ScHf5N6 (space group C2/m, #12), Al in an interstitial position (Al_i) by DFT-r2SCAN → change of the cell's net moment with one Al atom added 0.00 μB
thortveitite-type Sc2Ge2O7 (space group C2/m), interstitial Al by DFT-r2SCAN → change of the cell's net moment with one Al atom added 1 μB